PBEsol gives the band of the bend of CH bonded to two C and N (mixed with the rock of CH3 bonded to C; C-C stretch of CH3 bonded to C; the lower in wavenumber of 2 such; 2 modes per cell) at the reacting site after the step SiH3(NiPr2) → SiH3* + NiPr2* on Mo(110) (clean) (1.1 nm² per periodic cell) (remark: not checked against measurements; the product may have lower forms) an infrared intensity (per cell, field normal to the surface) of 0.1 km/mol.

PBEsol (partly with r2SCAN force constants) + T-matrix and Boltzmann transport predicts that an interstitial Cu atom (Cu(i)) in cubic diamond (carbon) (charge state -2, 1 unpaired electron, free-carrier scattering neglected, defect concentration 1 × 10²⁰ cm⁻³) (remark: the same calculation in r2SCAN missed its lab check on dopants that give free carriers; leaves out scattering by the defect's spin or reorientation; from a small supercell, whose images affect the defect strongly) has a mean phonon-defect scattering rate from the force-constant change alone (4 THz) of 2.5 ns⁻¹, a mean phonon-defect scattering rate from the force-constant change alone (6 THz) of 18 ns⁻¹, a mean phonon-defect scattering rate from the force-constant change alone (8 THz) of 100 ns⁻¹, a mean phonon-defect scattering rate from the force-constant change alone (12 THz) of 200 ns⁻¹, a mean phonon-defect scattering rate from the force-constant change alone (16 THz) of 230 ns⁻¹ and a mean phonon-defect scattering rate from the force-constant change alone (24 THz) of 180 ns⁻¹.

HSE06 ΔSCF on r2SCAN geometries predicts that an O atom (neighbours Zn at 1.95 Å (which has 4 O), Zn at 2.00 Å (4 O), In at 2.10 Å (5 O), Zn at 2.45 Å (3 O); 3.34 Å from the defect) at an O vacancy (charge 0; the missing O was bonded to 1 In and 2 Zn; nearest metals Zn at 1.6 Å, Zn at 1.6 Å, In at 1.9 Å, Zn at 3.3 Å and Zn at 3.4 Å) in amorphous indium zinc oxide with an atomic In:Zn ratio of 1:2 (remark: not checked against measurements; a learned potential made the glass) has a core-level O 1s binding-energy shift (relative to its element's mean in the defect-free film) of 0.14 eV.

one-shot HSE06 on r2SCAN+rVV10 orbitals and geometries predicts that a free-standing ZrO2 slab (parent phase: polar orthorhombic Pca21, orientation: (100), cation layers: 6) (1 Ba_Zr (top cation layer) + 1 V_O per 1×2 cell, cell area 51 Å², clean slab, polar axis ∥ [001]) (remark: not checked against measurements; the doped film is only metastable; the k-mesh can miss a band edge) has an ionisation energy (face near the dopants) of 6.61 eV, an ionisation energy (far face) of 8.35 eV, an electron affinity (face near the dopants) of 1.79 eV, an electron affinity (far face) of 3.53 eV and a calculated band gap (counting any surface states) of 4.82 eV.

vdW-DF2 predicts that O3 on clean Cu(110) (associative (non-dissociative) adsorption at 0.93 nm⁻²) (remark: the same calculation in r2SCAN+rVV10 missed its lab check; at best metastable, as a reacted form is lower in r2SCAN+rVV10) has an adsorption energy (negative if bound) of -3.15 eV.

DD-r2SCAN gives a Zr–N defect pair (Zr(La)–N(O)) in hexagonal lanthanum oxide [P-3m1, no. 164] (most stable configuration of each charge state) (remark: its two charges lie on unlike sites or axes; not checked against measurements) a transition level above valence band (+3/0) of 2.47 eV, a pressure coefficient of the transition level's height above the valence band (+3/0) of -15 meV/GPa and a pressure coefficient of the transition level's depth below the conduction band (+3/0) of 18 meV/GPa.

PBEsol predicts that AlN:Mg,Hf (8.33 and 8.33 cat%, respectively), layered hexagonal structure with the layers fixed flat (in-plane lattice fixed to that of wurtzite (0001) at +1% biaxial strain, one Al40Mg4Hf4N48 special quasirandom structure) (remark: not checked against measurements) has an energy relative to the wurtzite film of 222.6 meV per formula unit.

PBEsol on r2SCAN geometries gives an extra Zn atom in amorphous ZrSiO4 (charge +2, Fermi level at mid-gap, mean over cells' lowest sites) (remark: not checked against measurements; a learned potential made the glass) a solution energy (against bulk Zn) of -0.62 eV and a solution energy (against a free Zn atom) of -2.20 eV.

r2SCAN+rVV10 predicts that a wurtzite-type Al0.67Sc0.33N(0001) capacitor with Ti-terminated TiN(111) electrodes at zero bias (8 cation planes thick, ordered alloy with zigzag chains of the rarer cation, rock-salt TiN strained to fit the film, abrupt single-domain model, polarized from bottom to top, with one added H atom in the bottom electrode, one per 55 Å², neutral cell, planes counted from the interface that the polarization points away from) (remark: not checked against measurements; the electrode is strained by up to 5.6%) has an out-of-plane polar cation-anion offset in cation plane 7 of 0.53 Å and an out-of-plane polar cation-anion offset in cation plane 8 of 0.56 Å.

rev-vdW-DF2 with spin-orbit coupling predicts that 4-layer GaS with AbbA BccB CaaC AccA stacking (stacking listed bottom to top, anions in uppercase) (remark: not checked against measurements) has a share of the conduction band minimum on layer 1 from the bottom of 22 %, a share of the conduction band minimum on layer 2 from the bottom of 32 %, a share of the conduction band minimum on layer 3 from the bottom of 29 % and a share of the conduction band minimum on layer 4 from the bottom of 17 %.

RPBE//r2SCAN+rVV10 gives the reaction OH* + HCOOH → O2CH* + H2O (surface group's replacement) on hydroxylated wurtzite ZnO(0001) with 5.6 bridging OH/nm² (in-plane supercell area 1.08 nm²) (remark: not checked against measurements; no saddle was found; the polar slab has an unscreened field; the product isn't quite the equation's) an overall barrier (largest rise from any state to a later one, desorption included) of 0.64 eV.

harmonic transition-state theory on RPBE//rev-vdW-DF2 predicts that the reaction Si2H6* → SiH3SiH2* + H* on Si-terminated tetragonal MoSi2(112) precovered with 16.9 F per nm² (1.24 nm² cell) (remark: the surface itself rearranges; the layer rearranges into a higher form than its reference, and a lower one may exist; the layer has a lower arrangement that the search missed; may include a further rebuilding of the surface) has a log10 of the backward rate constant in s⁻¹ (300 °C, per site at unit coverages) of 7.8.

PBEsol ΔSCF on HSE06 geometries gives an O atom (bonded to 3 Si at 1.75 to 1.87 Å; 1.7 Å from the defect's centre; 4.4 Å into the amorphous SiO2 from the interface) at an O vacancy (charge +2; 5.7 Å into the amorphous SiO2 from the interface) in a stack of amorphous SiO2 with an orthorhombic Hf0.5Zr0.5O2(100) overlayer (remark: atoms' shifts narrowly missed their lab check; one small model of the interface; the alloy is an ordered stand-in; includes a wider rearrangement of the stack) a core-level O 1s binding-energy shift (relative to the same atom without the defect) of 2.56 eV, an initial-state part of the O 1s shift (relative to the same atom without the defect) of 3.04 eV and a final-state (screening) part of the O 1s shift (relative to the same atom without the defect) of -0.48 eV.

r2SCAN + transition-state theory with a kT/h prefactor gives an O vacancy near the interface of SiO2 deposited on the polar faces of Al0.25Ga0.75N (3.0 Å into the amorphous SiO2 from interface 1, the metal face, (0001), of Al0.25Ga0.75N against SiO2, total charge 0, reaction: Si-Si + H2 → Si-H + H-Si) (remark: one path at one site in one model; not checked against measurements) a log10 of the zero-point-corrected forward rate per second (at 125 °C) of 6.9, a log10 of the zero-point-corrected forward rate per second (at 400 °C) of 9.6, a log10 of the zero-point-corrected reverse rate per second (at 125 °C) of -9.1 and a log10 of the zero-point-corrected reverse rate per second (at 400 °C) of 0.1.

r2SCAN predicts that Nb on Mg's site in MgO [Fm-3m] (charge +3) (remark: such values missed their lab check) has an initial-state O 1s binding-energy shift from the perfect crystal (mean over 6 atoms 2.0 Å from the defect's centre) of 2.82 eV.

LAK on r2SCAN geometries predicts that a Ga atom (bonded to 4 O at 1.79 to 1.89 Å) (the higher in coupling of 2 such) in amorphous indium gallium oxide with an atomic In:Ga ratio of 1:1 (defect-free, melt-quenched sample 5) (remark: such values missed their lab check; a learned potential made the glass) has a quadrupole coupling C_Q of ⁷¹Ga of -15.5 MHz.